Computed values

TiN, S_N defect, 1 in every 16 substituted | DFT-PBE | lattice constant a: 4.303 Å | mean distance from the doped site to its 6 nearest neighbours: 2.340 Å | change in volume per atom: 3.834 %
tetragonal AsF₅ [#87] | PBE+D3(BJ) (remark: doubtful) | lattice constant a: 6.670 Å
Li2IrGa [F-43m], Zn substituting for Ga, 1 in 8 | DFT (r2SCAN) | lattice constant a: 5.938 Å | mean distance from the doped site to its 8 nearest neighbours: 2.573 Å | change in volume per atom: 0.200 %
trigonal H₂Cd₂O₂BrCl [#156], S_Br defect, 25% S-doped | DFT-PBEsol | lattice constant a: 3.658 Å | lattice constant c: 10.54 Å | mean distance from the doped site to its 6 nearest neighbours: 2.730 Å | change in volume per atom: -0.695 %